Benchmark for rock-salt ZrAs

Lattice constant a: calculated: PBE 5.464 Å; r2SCAN 5.461 Å; PBEsol 5.406 Å; LDA 5.362 Å | lab: 5.434 Å (B1)